isotropic Eliashberg theory in r²SCAN run on RuZn5 (Immm) finished: r2SCAN superconducting transition temperature from isotropic Eliashberg theory = 0.0 K
isotropic Eliashberg theory in r²SCAN run on PtAu3Ga2 (Cmc21) finished: r2SCAN superconducting transition temperature from isotropic Eliashberg theory = 1.0 K
isotropic Eliashberg theory in r²SCAN run on C40 NbSi2 (P6222) finished: r2SCAN superconducting transition temperature from isotropic Eliashberg theory = 0.2 K; vs lab value: superconducting temperature = 0.13 K
isotropic Eliashberg theory in r²SCAN run on Cu5Zn2Ge (Pm) finished: r2SCAN superconducting transition temperature from isotropic Eliashberg theory = 0.0 K
isotropic Eliashberg theory in r²SCAN run on Zr3TaC2N2 (R-3m) finished: r2SCAN superconducting transition temperature from isotropic Eliashberg theory = 8.1 K
isotropic Eliashberg theory in r²SCAN run on Ti2InN MAX phase finished: r2SCAN superconducting transition temperature from isotropic Eliashberg theory = 1.1 K; vs lab value: superconducting temperature = 7.3 K (Cr2AlC type, polycrystal, resistivity)
isotropic Eliashberg theory in r²SCAN run on Bi3Te4 (R-3m) finished: r2SCAN superconducting transition temperature from isotropic Eliashberg theory = 5.1 K
isotropic Eliashberg theory in r²SCAN run on HfPt3 (Pmmn) finished: r2SCAN superconducting transition temperature from isotropic Eliashberg theory = 0.0 K
isotropic Eliashberg theory in r²SCAN run on Hf4N3 (R-3m) finished: r2SCAN superconducting transition temperature from isotropic Eliashberg theory = 2.5 K
isotropic Eliashberg theory in r²SCAN run on Ta3Mo5 (Immm) finished: r2SCAN superconducting transition temperature from isotropic Eliashberg theory = 0.0 K
isotropic Eliashberg theory in r²SCAN run on InZr4N3 (P63/mmc) finished: r2SCAN superconducting transition temperature from isotropic Eliashberg theory = 0.2 K
isotropic Eliashberg theory in r²SCAN run on BaRhCu2 (R3m) finished: r2SCAN superconducting transition temperature from isotropic Eliashberg theory = 0.0 K